crystal; space group; system; method; result
Ag1 Cu1 Pb1 Y1; F-43m; -; hybrid DFT (HSE06); "density of electronic states g(E) within roughly 0.2 eV on either side of the Fermi level 0.261 states/eV per atom; mean Fermi speed 10.26 10⁵ m/s"
Co1 Ir1 Mo1; P21/m; -; DFT (PBEsol); density of electronic states g(E) within roughly 0.2 eV on either side of the Fermi level 0.888 states/eV per atom
Au1 Cu1 Pd2 Sn2; P3m1; -; hybrid DFT (HSE06); density of electronic states g(E) within roughly 0.2 eV on either side of the Fermi level 0.257 states/eV per atom
2H-tantalum disulfide; -; +1% biaxial strain in the (0001) plane; r2SCAN+D3(BJ); "density of electronic states g(E) within roughly 0.2 eV on either side of the Fermi level 0.788 states/eV per atom; strain energy 3.433 meV/atom; average in-plane stress (σ_xx + σ_yy)/2 (tensile > 0) 2.693 GPa"
Ga1 Hg1 La1; P63/mmc; -; HISS; density of electronic states g(E) within roughly 0.2 eV on either side of the Fermi level 0.460 states/eV per atom
1T-PtSe2; P-3m1; +1% uniaxial strain along [11-20], other dimensions held; r2SCAN+rVV10; "density of electronic states g(E) within roughly 0.2 eV on either side of the Fermi level 0.160 states/eV per atom; mean Fermi speed 3.455 10⁵ m/s"
As4 Ca1 Co4 La1; P4/mmm; -; PBEsol+SOC; "density of electronic states g(E) within roughly 0.2 eV on either side of the Fermi level 0.595 states/eV per atom; maximum site-projected spin moment 0.724 μ_B; largest single-atom μ_orb (magnitude) 0.043 μ_B"
ordered MgW0.5Mo0.5; P4mm; -; SCAN; "density of electronic states g(E) within roughly 0.2 eV on either side of the Fermi level 0.682 states/eV per atom; mean Fermi speed 3.667 10⁵ m/s"
Hg2 S1 Se2 Zn1; P3m1; -; hybrid DFT (HSE06); density of electronic states g(E) within roughly 0.2 eV on either side of the Fermi level 0.305 states/eV per atom
Al1 Mn2 Sn1; P4/mmm; -; DFT-LDA; "density of electronic states g(E) within roughly 0.2 eV on either side of the Fermi level 0.910 states/eV per atom; mean Fermi speed 2.929 10⁵ m/s; spin polarization near the Fermi level -42.36 %; maximum site-projected spin moment 2.642 μ_B"
Cu1 Ga2 Zn1; Cmcm; -; HISS; density of electronic states g(E) within roughly 0.2 eV on either side of the Fermi level 0.241 states/eV per atom
Mn3 Ni1; Pm-3n; -; DFT (r2SCAN); density of electronic states g(E) within roughly 0.2 eV on either side of the Fermi level 1.216 states/eV per atom
Ge1 Pd2; P-62m; on the lattice of Ni2Ge; r2SCAN-L; density of electronic states g(E) within roughly 0.2 eV on either side of the Fermi level 0.194 states/eV per atom
Co1 Fe3 Si4; R3; +2.4% biaxial strain in the (0001) plane; OFR2; "density of electronic states g(E) within roughly 0.2 eV on either side of the Fermi level 0.569 states/eV per atom; spin polarization near the Fermi level -51.93 %; maximum site-projected spin moment 0.995 μ_B"
Ag1 Se2 Tm1; P-421m; -; DFT (PBEsol); "density of electronic states g(E) within roughly 0.2 eV on either side of the Fermi level 2.035 states/eV per atom; spin polarization near the Fermi level -78.77 %; maximum site-projected spin moment 1.530 μ_B"
Zr2CuAsP; P3m1; -; r2SCAN+SOC; density of electronic states g(E) within roughly 0.2 eV on either side of the Fermi level 0.451 states/eV per atom